First-principles data

According to LAK on r2SCAN geometries, a Ga atom (bonded to 5 O at 1.87 to 2.13 Å) (the higher in coupling of 2 such) in a-InGaZnO4 cooled at a rate of 3 × 10¹² K/s (defect-free, quenched sample 3) (remark: such values missed their lab check; a learned potential made the glass) has a quadrupole coupling C_Q of ⁷¹Ga of -15.1 MHz.